monoclinic HfSe2I2 (C2/m) by PET-OMat-S+D3(BJ) (machine-learned potential) → formation energy -1.03 eV/atom
tetragonal B3As2Sb (I-4m2), under biaxial strain of -2% in the (001) plane by GW (G0W0@PBEsol) → calculated smallest direct gap 1.514 eV
tetragonal LiIn2PS2 (I-4m2) by LAK → mean electron effective mass 0.21 m_e
tetragonal Al4NAs2Bi (I-4) by DFT (LDA) → bulk modulus 83 GPa
orthorhombic LiSi2P3 (Imm2), shear strain of +2.25% between the [001] and [100] directions by DFT (r2SCAN) (remark: without LO-TO splitting) → highest zone-center phonon frequency 526 cm-1
trigonal SrCdO2 (P3_121) by DFT (PBEsol) → elastic constant C33 106.9 GPa, elastic constant C44 15.18 GPa, Poisson's ratio (Hill average) 0.435, longitudinal speed of sound in a polycrystal 4.240 km/s, transverse speed of sound in a polycrystal 1.442 km/s, elastic Debye temperature 187.7 K
rhombohedral Mg3ZnS4 (R-3m) by DD-r²SCANH → calculated smallest direct gap 3.849 eV
trigonal LaMn2O6 (P-31m) by DFT (PBEsol) → density 5.352 g/cm³, mean distance to the nearest neighbour 1.917 Å, lattice constant a 4.908 Å, lattice constant c 5.127 Å, mean distance from the La site to its 6 nearest neighbours 2.410 Å
YLuSi2O7 (C2) by DFT (PBEsol) (remark: without LO-TO splitting) → highest zone-center phonon frequency 1062 cm-1
Ni5Cu (P4/mmm) by DFT (LDA) (remark: doubtful: it includes the strain energy of another functional's geometry) → formation energy 0.03 eV/atom
tetragonal MgPd4Zn2Ga (P4/mmm) by DFT (r2SCAN) → resistivity from phonons at 300 K (in the basal plane) 7.433 μΩ cm, resistivity from phonons at 300 K (along c) 4.169 μΩ cm, electron-phonon coupling constant λ 0.226, electrons' mean free path at 300 K 22.37 nm
scheelite-type BaWO4 (I41/a), at 3 GPa by DFT (PBEsol) → calculated smallest direct gap 4.756 eV
cubic Ca2PtAu (Fm-3m) by DFT (PBEsol) → volume 21.5 Å³/atom
rhombohedral Cd3HgS3Te (R3m) by vdW-DF → formation energy -0.65 eV/atom
tetragonal Ta3Li2 (I4/mmm) by DFT (r2SCAN) → volume 17.6 Å³/atom
monoclinic CdZn2S3 (Cc) by MS-B86bl (remark: doubtful: it includes the strain energy of another functional's geometry) → formation energy -0.66 eV/atom